HSE06 ΔSCF on r²SCAN+rVV10 geometries run on bare monoclinic HfO2(-111), surface O atom (bonded to 2 Hf, and to Si of the adsorbate; 0.1 Å above the adsorbate-free surface's top heavy atom) beside reacted SiH3(NiPr2) (split into C6H16NSi (on O) and H (on Hf)), coverage 0.76 per nm² (remark: its lab check passed, but had no case like this; other products may be lower) finished: O 1s core-electron binding energy (CEBE) from the adsorbate-free substrate's vacuum level on a scale anchored to one measured line = 536.50 eV, EB(O 1s) − EB(substrate O 1s) = 1.01 eV
r²SCAN ΔSCF on r²SCAN+rVV10 geometries run on Mo(110)-(2×1) with 0.5 ML of O in threefold hollow sites, surface O atom (bonded to 3 Mo, and to Hf of the adsorbate; 0.1 Å above the adsorbate-free surface's top heavy atom; one of 2 alike) beside intact adsorbed Hf(NMe2)4, adsorbate coverage of 0.89 per nm² (remark: its lab check passed, but had no case like this; partly dissociated, with a bond stretched by over 18%; at best metastable, as a reacted form is lower) finished: binding energy Eb of the oxygen 1s level with respect to the Fermi energy after calibration to one experimental line = 530.72 eV
PBEsol ΔSCF on r²SCAN geometries run on Mo(110)/amorphous SiO2/Mo(110) with an excess of 1.8 O atoms nm⁻², O atom (bonded to 2 Si at 1.64 to 1.70 Å with an angle of 102°; 3.6 Å from the defect's centre; 3.2 Å into the amorphous SiO2 from the electrode's outer plane) at Cl on O's site (2.0 Å into the amorphous SiO2 from the electrode's outer plane) in a stack (remark: atoms' shifts narrowly missed their lab check; one small model of the interface; the stack has a lower, rebuilt form; includes a wider rearrangement of the stack; atoms move off their sites; a final state screened by an electron from the metal, up to 1 eV under the poorly screened one; the oxide's binding energies are probably too high) finished: binding energy of the oxygen 1s core level from the Fermi energy, calibrated using one experimental line = 531.07 eV
PBEsol ΔSCF on r²SCAN+rVV10 geometries run on NiSi(010) (clean surface, Pnma indexing, b = shortest axis), O atom (in OH; bonded to H, and to Si of the surface; donating an H bond to O) of reacted EtCOOH (split into C3H5O (on Ni and Si) and OH (on Si)), adsorbate coverage of 0.89 per nm² (remark: its lab check passed, but had no case like this; the thin slab distorts; the surface is metastable, as it has a lower form; other products may be lower) finished: binding energy Eb of the oxygen 1s level with respect to the Fermi energy after calibration to one experimental line = 531.28 eV
HSE06 ΔSCF on r²SCAN+rVV10 geometries run on hydroxylated monoclinic ZrO2(-111), with 4.5 bridging OH per nm², surface O atom (bonded to 3 Zr, and to Hf of the adsorbate; 1.1 Å below the adsorbate-free surface's top heavy atom) beside the adsorbed product of the step O-H* + HfCl4 → O-HfCl3* + HCl, coverage 0.75 per nm² (remark: its lab check passed, but had no case like this; the product may have lower forms) finished: O 1s core-electron binding energy (CEBE) from the adsorbate-free substrate's vacuum level on a scale anchored to one measured line = 534.48 eV, EB(O 1s) − EB(substrate O 1s) = -0.16 eV
HSE06 ΔSCF on r²SCAN+rVV10 geometries run on a-SiO2 with OH coverage of 4.1 nm⁻², surface O atom (bonded to Si, and to Hf of the adsorbate; 0.3 Å below the adsorbate-free surface's top heavy atom; one of 2 alike) beside the adsorbed product of the step O-H* + O-Hf(OH)3* → (O)2Hf(OH)2* + H2O (earlier: HfCl4 binds at O-H and loses Cl as HCl, then H2O replaces the grafted group's Cl with OH, releasing HCl (three times)), adsorbate coverage of 0.69 per nm² (remark: its lab check passed, but had no case like this; one small patch, and a learned potential made the glass; the surface is metastable, as it has a lower form; the product may have lower forms) finished: O 1s core-electron binding energy (CEBE) from the adsorbate-free substrate's vacuum level on a scale anchored to one measured line = 537.17 eV, EB(O 1s) − EB(substrate O 1s) = -1.00 eV
RPBE ΔSCF on r²SCAN+rVV10 geometries run on bare Ru(0001), O atom (bonded to H and Si, and to Ru of the surface) of intact adsorbed SiMe3(OH), coverage 0.99 per nm² (remark: its lab check passed, but had no case like this) finished: binding energy Eb of the oxygen 1s level with respect to the Fermi energy after calibration to one experimental line = 532.33 eV
r²SCAN ΔSCF on r²SCAN+rVV10 geometries run on hydroxyl-terminated beta-Ga2O3 (010) surface carrying 5.8 OH/nm² at terminal sites and 5.8 OH/nm² at bridging sites, surface O atom (bonded to H and Ga, and to Mo of the adsorbate; 0.4 Å below the adsorbate-free surface's top heavy atom; one of 2 alike) beside the adsorbed product of the step O-H* + MoO2Cl2 → O-MoO2Cl* + HCl, adsorbate coverage of 0.73 per nm² (remark: its lab check passed, but had no case like this; the product may have lower forms) finished: O 1s core-electron binding energy (CEBE) from the adsorbate-free substrate's vacuum level on a scale anchored to one measured line = 537.09 eV, EB(O 1s) − EB(substrate O 1s) = 1.35 eV, O 1s BE shift from the substrate line (initial-state part only) = 0.56 eV, core-hole screening contribution to the O 1s BE shift relative to the substrate signal = 0.79 eV
HSE06 ΔSCF on r²SCAN+rVV10 geometries run on a-Al2O3 with OH coverage of 7.2 nm⁻², surface O atom (bonded to H and 2 Al; donating an H bond to Cl; 2.4 Å below the adsorbate-free surface's top heavy atom) beside reacted SiMe3Cl (split into C3H9Si (on O) and Cl (with no bond to the surface)), adsorbate coverage of 0.90 per nm² (remark: its lab check passed, but had no case like this; one small patch, and a learned potential made the glass; the surface is metastable, as it has a lower form; other products may be lower) finished: O 1s core-electron binding energy (CEBE) from the adsorbate-free substrate's vacuum level on a scale anchored to one measured line = 538.11 eV, EB(O 1s) − EB(substrate O 1s) = 2.12 eV
r²SCAN ΔSCF on r²SCAN+rVV10 geometries run on Si(100)-(2×1), with one OH and one H on each dimer, and every OH on the same side of the row, surface O atom (bonded to H and Si, and to Ga of the adsorbate; donating an H bond to O; level with the adsorbate-free surface's top heavy atom) beside intact adsorbed GaMe3, coverage 0.85 per nm² (remark: its lab check passed, but had no case like this) finished: O 1s core-electron binding energy (CEBE) from the adsorbate-free substrate's vacuum level on a scale anchored to one measured line = 536.95 eV
r²SCAN ΔSCF on r²SCAN+rVV10 geometries run on bare (110) face of RuAl, O atom (in Cl3OW; bonded to W, and to Al of the surface) of reacted WOCl4 (split into Cl3OW (on Al and Ru) and Cl (on Al and Ru)), adsorbate coverage of 1.00 per nm² (remark: its lab check passed, but had no case like this; other products may be lower) finished: binding energy Eb of the oxygen 1s level with respect to the Fermi energy after calibration to one experimental line = 530.26 eV
PBEsol ΔSCF on r²SCAN+rVV10 geometries run on bare non-crystalline InGaZnO4, surface O atom (bonded to Ga, and to Si of the adsorbate; 0.4 Å above the adsorbate-free surface's top heavy atom) beside reacted trisilylamine (split into H8NSi3 (on O and Zn) and H (on Ga)), adsorbate coverage of 0.86 per nm² (remark: its lab check passed, but had no case like this; one small patch, and a learned potential made the glass; other products may be lower) finished: O 1s core-electron binding energy (CEBE) from the adsorbate-free substrate's vacuum level on a scale anchored to one measured line = 537.19 eV, EB(O 1s) − EB(substrate O 1s) = 1.11 eV
RPBE ΔSCF on r²SCAN+rVV10 geometries run on bare NiAl(110), O atom (bonded to 2 O) of intact adsorbed O3, coverage 1.08 per nm² (remark: its lab check passed, but had no case like this; at best metastable, as a reacted form is lower) finished: binding energy Eb of the oxygen 1s level with respect to the Fermi energy after calibration to one experimental line = 531.96 eV
HSE06 ΔSCF on r²SCAN+rVV10 geometries run on H:Si0.5Ge0.5(100)-(2×1) with both atoms of every dimer singly H-terminated, O atom (in O2; bonded to O, and to Si of the surface) of reacted O3 (split into O (on Si) and O2 (on Ge and Si)), adsorbate coverage of 0.82 per nm² (remark: one random arrangement of the alloy; other products may be lower; less sure, as electrons probably drifted into a level that the hole pulls down) finished: O 1s core-electron binding energy (CEBE) from the adsorbate-free substrate's vacuum level on a scale anchored to one measured line = 537.00 eV
PBEsol ΔSCF on r²SCAN geometries run on amorphous HfO2 between Ti3AlC(001) electrodes, O atom (bonded to 4 Hf at 2.01 to 2.48 Å; 4.2 Å into the amorphous HfO2 from the electrode's outer plane) in a stack (remark: atoms' shifts narrowly missed their lab check; one small model of the interface; the stack's own moments are left out; the oxide's binding energies are probably too high) finished: binding energy of the oxygen 1s core level from the Fermi energy, calibrated using one experimental line = 531.63 eV
PBEsol ΔSCF on r²SCAN+rVV10 geometries run on clean Cu(111) surface, O atom (bonded to H and C) of intact adsorbed EtCOOH, adsorbate coverage of 1.14 per nm² (remark: its lab check passed, but had no case like this) finished: binding energy Eb of the oxygen 1s level with respect to the Fermi energy after calibration to one experimental line = 533.45 eV